DFT results

Ru_i in amorphous HfO2, charge +1, Fermi level at the gap centre, ⟨lowest-energy site⟩ averaged over the simulation cells by PBEsol on r2SCAN geometries (remark: not checked against measurements; a learned potential made the glass) => E_sol (ref. bulk Ru) 3.06 eV, solution energy (atomic Ru reference) -4.71 eV